DFT results

Within DD-RSH-CAM, Ru at an interstitial site in 3R-molybdenum disulfide (space group R3m) (remark: a lower state may be missing; a charge may not be stable; this method missed its lab check on levels) is found to have a FWHM at 300 K of the luminescence from electron capture by a centre of charge +1 of 0.16 eV.